GaNiZn in P4$_2$/mmc, No. 131 by linear response in PBEsol → electron-phonon coupling constant λ 0.26
LaCuTeS in P21/c, (11-1) surface by r2SCAN meta-GGA → ionization potential 4.74 eV
ZrNb2C3 in P-3m1 by revTPSS → atomic volume 11.7 Å³ per atom
InIrO$_6$Sr$_3$ in R$\bar{3}$c, No. 167, gap: HSE06, wavelength: 285, period: 100, width: 30, height: 150 by r2SCAN with the gap of HSE06, with independent particles → film refractive index at 285 nm 2.46, film extinction coefficient at 285 nm 0.44
Ge4Te3Se in R3m, (10-11) surface by r2SCAN+rVV10 → surface energy per unit area 0.35 J/m^2
HgGa2Se3 in P21/m by r2SCAN meta-GGA → bulk elastic modulus 10 GPa
HfZrN2 in R-3m by DFT (PBEsol) → electrical resistivity of a square nanowire 8 nm wide at room temperature 20.8 micro-ohm cm
BS$_3$Sc$_4$ in Cmmm, No. 65 by r2SCAN meta-GGA → average interband ε$_2$ from 800 to 2500 nm 8.8, ⟨σ$_{abs}$⟩/V over the 700–1350 nm band for a small sphere in H₂O 9.3 μm² per μm³, ⟨σ$_{abs}$⟩/V over the 400–700 nm band for a small sphere in H₂O 20.6 μm² per μm³
Ni$_4$Re$_3$ in I4/mmm, No. 139 by r2SCAN+DMFT at 600 K with a fixed double counting → relative change in resistivity for a tenfold reduction in the assumed scattering rate 87 %
B19 MoRh by anisotropic Eliashberg theory in r2SCAN → T$_c$ (anisotropic Eliashberg, r2SCAN, any SOC correction included) 4.9 K
NiZnSb in F-43m by r2SCAN, intrinsic part, bands filled at 300 K → σ$_{SH}$ (r2SCAN) 475 ħ/e S/cm, unconventional spin Hall conductivity (r²SCAN, spin polarisation along the spin flow) 0 ħ/e S/cm
layered alpha-AlLiO$_2$ by HSE06 hybrid DFT → theoretical energy band gap 8.47 eV